Calculated properties

amorphous InGaO_x (In/Ga = 2/1), O atom (bonded to 2 In and 1 Ga; 3.39 Å from the defect) at an O vacancy with one H 4.4 Å away (charge +1; as H on metal; the missing O was bonded to 1 In and 2 Ga; the metals nearest to the vacant site are Ga at 2.1 Å, Ga at 2.5 Å, In at 2.7 Å, In at 3.1 Å and Ga at 3.2 Å) / r²SCAN (remark: such values missed their lab check; a learned potential made the glass) / oxygen-17 quadrupolar coupling C_Q: 5.40 MHz / EFG asymmetry parameter η: 0.52
α-cristobalite SiO$_2$(101) surface with 4.9 single silanol groups per nm², surface O atom (bonded to H and Si, and to Al of the adsorbate; 0.1 Å below the adsorbate-free surface's top heavy atom) beside the adsorbed product of the step O-AlEt2* + O3 → O-AlEt(CH2CH2-OOOH)* (earlier: AlEt3 monomer binds at O-H and loses Et as C2H6), areal coverage of 0.61 per square nanometer / r2SCAN on r2SCAN+rVV10 geometries (remark: the product may have lower forms) / atoms-in-molecules (AIM) charge on O in the ground state: -1.53 e / Bader charge of O with the core hole (hole charge included): -1.07 e
bare Cu(111) surface, C atom (bonded to O and Co, and to Cu of the surface; one of 4 alike) of intact adsorbed Co2(CO)8, areal coverage of 1.14 per square nanometer / r2SCAN ΔSCF on r2SCAN+rVV10 geometries (remark: not checked against measurements; at best metastable, as a reacted form is lower) / core-level C 1s binding-energy shift (relative to C bonded to O and Co in gaseous Co2(CO)8, a mean over 6 such atoms, after adding the adsorbate-free surface's work function): -3.12 eV / initial-state part of the C 1s shift (relative to C bonded to O and Co in gaseous Co2(CO)8, a mean over 6 such atoms, after adding the adsorbate-free surface's work function): -0.09 eV / final-state (screening) part of the C 1s shift (relative to C bonded to O and Co in gaseous Co2(CO)8, a mean over 6 such atoms, after adding the adsorbate-free surface's work function): -3.03 eV
hexagonal BN, Be$_\text{B}$-V$_\text{B}$ associate, at the measured lattice, charge -1, spin 1/2, about C1 symmetry, nucleus: B with 3 N at 1.42 to 1.50 Å, 4.08 Å from the atom with the most spin / HSE / ¹¹B nuclear quadrupole coupling eQV_zz/h: 3.21 MHz / EFG asymmetry parameter η: 0.23 / spin density integrated over the atom's Voronoi cell: 0.007 electrons / s-projected spin magnetization within the atom's PAW sphere: 0.002 electrons / net p-electron spin within the atom's projector augmented-wave sphere: 0.006 electrons
bilayer of GaSe-type GaInTe2 (Te-Ga-In-Te from the bottom) in AbbA BccB stacking, site letters run upward through the stack, cations lowercase and anions uppercase / HSE06-D3(BJ) on r2SCAN+rVV10 geometries (remark: not checked against measurements) / out-of-plane potential difference (top minus bottom, in vacuum): -268.7 mV
rutile GeO$_2$ (P42/mnm) with W/(W+Ge) = 4.17% (1.5×10²¹ cm⁻³), periodic neutral doping, host r2SCAN lattice, site symmetry 2/m 2/m 2/m, without spin-orbit coupling / r²SCAN (remark: not checked against measurements; another form is close in energy, and other methods may prefer it; the band is ill-defined, so it's taken as rigid; dopant states pin the Fermi level, so the carrier count is an estimate) / electron Fermi energy referenced to the conduction band edge: 0.201 eV
orthorhombic N$_2$OSi$_2$ in Cmc2$_1$, Al$_\text{Si}$-P$_\text{Si}$ associate, lowest-energy structure taken separately for each charge / r²SCAN (remark: not checked against measurements) / relaxation volume ΔV$_{rel}$ of the 0 charge state: 1.7 Å3 / dE_f/dε for biaxial strain in the (001) plane, tension positive, q = 0: -34 meV/% / strain derivative of the defect formation energy under uniaxial tension along [100], charge state 0: -22 meV/%
amorphous InGaZnO4 with 6.9 OH per nm², band of the Al-O stretch of OH bonded to Al and In (mixed with the Al-O stretch of OH bonded to Al and Zn; one mode per cell) at the reacting site after the step O-AlCl2* + H2O → O-AlCl(OH)* + HCl (earlier: AlCl3 monomer binds at O-H and loses Cl as HCl), 1.2 nm² cell / r2SCAN+rVV10 (remark: not checked against measurements; one small patch, and a learned potential made the glass; noisy force constants; the product may have lower forms) / IR intensity per cell from the dynamic dipole normal to the surface: 0.0 km/mol
hexagonal NTa in P$\bar{6}$2m, Zn$_\text{i}$ migration / r²SCAN (remark: not checked against measurements; may not be converged with the cell's size) / dissolution energy of Zn at the rate-limiting saddle point (reference: bulk zinc): 10.63 eV
Si segregated to the Ir(111)/Ru(0001) coherent interface, one solute atom per 0.77 nm², with Ru strained 0.5% and 0.5% to fit a 1:1 surface-cell match at 0° rotation / r²SCAN (remark: not checked against measurements; an idealized interface, with no sites tried inside the Ru; the conductor would break within itself first) / surface segregation energy of the solute at the Ru fracture surface relative to a substitutional site in bulk Ir (negative = favorable): -0.64 eV
θ-Al2O3 in C2/m, vacancy of O next to a vacancy of O, charge +1, spin 1/2, on the O site with 3 Al at a mean 1.83 Å and the O site with 3 Al at a mean 1.79 Å, about C1 symmetry, nucleus: Al with 5 O at 1.84 to 1.96 Å, 3.48 Å from the atom with the most spin / PBEsol on HSE06 geometries (remark: this charge is never the stable one) / ²⁷Al nuclear quadrupole coupling constant (NQCC): 8.21 MHz / spin density integrated over the atom's Voronoi cell: 0.134 electrons
amorphous WO3, reaction W-O + HCl → W-Cl + H-O of one molecule with one W-O bond, at one 1.7 Å bond picked for a low transition state, with the attacked W bonded to 5 O, and the leaving O to 1 W, before the molecule comes / r2SCAN+rVV10 (remark: a learned potential made the glass; its cells are open ones, with large voids) / q$_{Bader}$(attacked W): 2.98 e / Bader charge on the leaving O atom: -0.80 e
borophosphosilicate glass (Si$_{28}$B$_6$P$_4$O$_{75}$, B:P:Si = 3:2:14), reaction Si-O + H2S → Si-SH + H-O of one molecule with one Si-O bond, single typical site: bond length 1.61 Å, Si under attack with 4 O neighbors, departing O with 2 Si neighbors and a bond angle of 150° / rev-vdW-DF2 on r2SCAN+rVV10 geometries (remark: not checked against measurements; the glass is a bond-switching model) / energy of the pre-reaction complex relative to the gas-phase molecule and the bare glass: -0.29 eV
surface step CH$_2$C(O)CHCO* + O* → CHC(O)CHCO* + OH* on the (100) face of rhodium / harmonic transition-state theory on rev-vdW-DF2 (remark: this method missed its lab check on barriers) / log10 k$_{fwd}$ (s⁻¹ per site, unit coverages) at 200 °C: 0.2 / log10 k$_{fwd}$ (s⁻¹ per site, unit coverages) at 300 °C: 2.3 / log10 k$_{fwd}$ (s⁻¹ per site, unit coverages) at 400 °C: 3.8 / 300 °C reverse rate constant per site at unit coverages, log10(k/s⁻¹): 5.1
thermal ALD of Ru on Ru(10-15) from Ru(Me-amd)2(CO)2, then N2H4, doses: 10 Pa for 2 s then 100 Pa for 10 s, with 5 s purges, Me-amd: N,N'-dimethylacetamidinate / a mean-field microkinetic model on RPBE//rev-vdW-DF2 (worse than guessing on published processes) (remark: this model missed its lab check; every site acts as a step edge in the model; the precursor already loosens a ligand as it lands; the model has no sink for the precursor's carbon, so any that stays limits growth; unlimited, CVD-like growth from an endless supply of gas, with solid C favoured) / net growth per cycle (GPC) of Ru at 200 °C: 3.8 atoms/nm²
clean (10$\bar{1}$0) AlN, reaction PH3(g) → PH2* + H* (dissociative adsorption; PH2 goes to the Al atom and H to the N atom) at two top atoms that face each other across a trough (bare Al and bare N), cell area 1.23 nm² / r2SCAN+rVV10 / zero-point correction to the barrier height measured from the adsorbed reactants: -0.10 eV / ΔZPE (separated reactants → transition state): -0.01 eV / ZPE contribution to the adsorption energy of the intact reactant: 0.09 eV / zero-point-energy change from the separated reactants to the product: 0.09 eV
GaP, N$_\text{P}$-Zn$_\text{Ga}$ associate, charge -1, atom: N with 3 Ga at 2.01 Å and 1 Zn at 2.13 Å, part of the defect / PBEsol ΔSCF on r2SCAN geometries (remark: such values missed their lab check; one k-point can split like atoms by about 0.3 eV) / ΔE$_B$(N 1s) relative to N_P (q = 0): -0.58 eV
Mo in Im-3m, Si-H pair (Si on Mo's site and interstitial H), 108-site supercell, 1.83 Å apart, sharing 2 host neighbours, H beside 3 Mo / r²SCAN / d$_{min}$(H-Mo): 1.86 Å
diffusion of the pair of substitutional Zn and a vacancy on Si sites along the (211) twin boundary in C11b MoSi2 / RPBE (remark: not checked against measurements) / migration barrier E$_m$, [1$\bar{2}$0] direction: 1.54 eV / migration barrier E$_m$, [21$\bar{5}$] direction: 1.54 eV / lowest activation energy for migration along the boundary minus that in the bulk: 0.95 eV
baddeleyite-type HfO$_2$, Ba$_\text{Hf}$-V$_\text{O}$ associate, O sublattice position coordinated by 3 Hf atoms, mean separation 2.08 Å, total spin magnetization 0 μB (charge state +2), 1 μB (charge state +1) / r²SCAN (remark: one charge is never the lowest (negative U); one vibration describes it poorly; from an extrapolated curve; such barriers missed their lab check, and real ones can be far lower) / height of the crossing point above the initial-state minimum in the configuration coordinate diagram, electron capture at q = +2: 0.00 eV / Marcus-theory energy barrier to electron capture, initial charge +2: 0.02 eV
gaseous B(OH2), name: aquaboron / G0W0@ωB97X-D3(BJ)//ωB97X-D3(BJ) (remark: not checked against measurements) / binding energy of occupied level 7, counted from the highest, with levels of like energy grouped: 34.8 eV
OH/H-terminated Ge(100)-(2×1) (one of each per dimer, all OH on the same side of the dimer row), band of the Hf-N stretch of N bonded to two C and Hf (mixed with the rock of CH3 bonded to C; the highest in wavenumber of 3 such; one mode per cell) at the reacting site after the step O-H* + Hf(NEtMe)4 → O-Hf(NEtMe)3* + HNEtMe, 1.3 nm² surface cell / r2SCAN+rVV10 (remark: not checked against measurements; the product may have lower forms) / IR intensity per cell from the dynamic dipole normal to the surface: 2.3 km/mol
step Ir(acac)(CO)$_2$* → Ir(CO)$_2$* + acac* on an Ir(111) slab carrying 5.6 preadsorbed CO per nm², 1.61 nm² cell, acac: acetylacetonate / harmonic transition-state theory on optB88-vdW//rev-vdW-DF2 (remark: the same calculation in rev-vdW-DF2 missed its lab check on clean surfaces' barriers; DFT didn't follow the whole path; may be too fast, as any rise to the separated fragments isn't counted) / log10(k$_1$/s⁻¹), forward step, T = 200 °C: 2.6 / log10(k$_1$/s⁻¹), forward step, T = 300 °C: 4.4 / log10(k$_1$/s⁻¹), forward step, T = 400 °C: 5.7 / log10 of the unblocked reaction probability per gas-surface encounter at 300 °C (no blocking by the layer): 0.0
short-circuited W(110)/ZrO$_2$(001)/W(110) capacitor with a polar Pca2_1 film, 8 cation planes thick, bcc W strained to fit the film, abrupt single-domain model, polarization counted from cubic fluorite, with 1/2 N added for each outermost cation at its top interface, polarized toward the top interface / r2SCAN+rVV10 (remark: not checked against measurements; includes any change in the interface's reconstruction) / uncorrected reaction energy for N uptake by the stoichiometric interface from N$_2$ at 0 K: -2.27 eV per N added